Within r2SCAN + T-matrix and Boltzmann transport, interstitial Zn in wurtzite AlN (space group P63mc) (neutral, averaged over directions) (remark: this method missed its lab check) is found to have a κ_L at 300 K with 1 × 10¹⁷ defects/cm³ of 343 W/m-K, a lattice thermal conductivity κ_L (300 K, 1e18 defects/cm³) of 330 W/m-K, a k_L (300 K, defect conc. 1e19 cm⁻³) of 258 W/m-K, a phonon thermal conductivity at 300 K and a defect density of 1 × 10²⁰ cm⁻³ of 114 W/m-K and a κ_ph (T = 300 K, n_def = 1 × 10²¹ cm⁻³) of 36.3 W/m-K.
Within HSE06 (partly with r2SCAN force constants) + T-matrix and Boltzmann transport, Fe on the In site (Fe_In) in GaInZnO4 (space group R3m) (ordered structure, neutral defect, 5 unpaired electrons, defect concentration 1 × 10²⁰ cm⁻³, directionally averaged) (remark: the same calculation in r2SCAN missed its lab check; leaves out scattering by the defect's spin or reorientation; the real, disordered material conducts heat much less well) is found to have a phonon thermal conductivity at 300 K with the defect's mass mismatch but unchanged force constants of 24.4 W/m-K and a lattice thermal conductivity at 300 K with defect scattering from force-constant changes only of 24.7 W/m-K.
C on the Ga site (C_Ga) in zinc-blende GaAs (space group F-43m) (neutral charge state with 1 unpaired electron) was studied in r2SCAN + T-matrix and Boltzmann transport (remark: this method missed its lab check; leaves out scattering by the defect's spin or reorientation; the change in the bonds probably reaches beyond the atoms calculated), where its κ_L at 300 K with 1 × 10¹⁷ defects/cm³ equals 42.5 W/m-K, its lattice thermal conductivity κ_L (300 K, 1e18 defects/cm³) equals 42.2 W/m-K, its k_L (300 K, defect conc. 1e19 cm⁻³) equals 39.4 W/m-K, its phonon thermal conductivity at 300 K and a defect density of 1 × 10²⁰ cm⁻³ equals 26.1 W/m-K and its κ_ph (T = 300 K, n_def = 1 × 10²¹ cm⁻³) equals 10.2 W/m-K.
Sn on the Ga site (Sn_Ga) in β-Ga2O3 (octahedral Ga site, +1 charge state, free-carrier scattering neglected, defect concentration 1×10²⁰ cm⁻³, directionally averaged) was studied in HSE06 (partly with r2SCAN force constants) + T-matrix and Boltzmann transport (remark: the same calculation in r2SCAN missed its lab check on dopants that give free carriers), where its phonon thermal conductivity at 300 K with the defect's mass mismatch but unchanged force constants equals 15.6 W/m-K.
Within r2SCAN + T-matrix and Boltzmann transport, B on a lattice site (B_C) in cubic diamond (C) (neutral charge state with 1 unpaired electron) (remark: this method missed its lab check; leaves out scattering by the defect's spin or reorientation; the change in the bonds probably reaches beyond the atoms calculated; rough, as its electronic state depends on the k-points; the force constants are rough; sensitive to a small gap between the defect's levels) is found to have a κ_L at 300 K with 1 × 10¹⁷ defects/cm³ of 2340 W/m-K, a lattice thermal conductivity κ_L (300 K, 1e18 defects/cm³) of 2310 W/m-K, a k_L (300 K, defect conc. 1e19 cm⁻³) of 2080 W/m-K, a phonon thermal conductivity at 300 K and a defect density of 1 × 10²⁰ cm⁻³ of 1300 W/m-K and a κ_ph (T = 300 K, n_def = 1 × 10²¹ cm⁻³) of 494 W/m-K.
Within PBEsol (partly with r2SCAN force constants) + T-matrix and Boltzmann transport, C on the O site (C_O) in monoclinic HfO2 (O site with CN = 3, q = -2, defect conc. 1E20/cm3, excl. free-carrier scattering, a axis shortest and c longest) (remark: the same calculation in r2SCAN missed its lab check on dopants that give free carriers; the defect's scattering is probably a little low; the host's anharmonic force constants fit less well than usual) is found to have a lattice thermal conductivity along the a axis at 300 K of 10.8 W/m-K, a κ_ph (∥ b, T = 300 K) of 12.5 W/m-K and a κ_lat normal to the ab plane at 300 K of 9.36 W/m-K.
F on P's site in zinc-blende BP (space group F-43m) (charge +1, 1 unpaired electron, F relaxed off the site, no free-carrier scattering, 1e20 defects/cm³) was studied in PBEsol (partly with r2SCAN force constants) + T-matrix and Boltzmann transport (remark: the same calculation in r2SCAN missed its lab check on dopants that give free carriers; leaves out scattering by the defect's spin or reorientation; from a small supercell, whose images affect the defect strongly), where its k_L (T = 300 K, boundary scattering length 20 nm) equals 23.1 W/m-K, its k_L (T = 300 K, boundary scattering length 100 nm) equals 44.5 W/m-K and its k_L (T = 300 K, boundary scattering length 1000 nm) equals 69.3 W/m-K.
Within r2SCAN + Boltzmann transport (3- and 4-phonon and isotope scattering), rock-salt MgO (remark: not checked against measurements) is found to have a k_L (T = 300 K, boundary scattering length 20 nm) of 19.7 W/m-K, a k_L (T = 300 K, boundary scattering length 100 nm) of 32.9 W/m-K and a k_L (T = 300 K, boundary scattering length 1000 nm) of 45.0 W/m-K.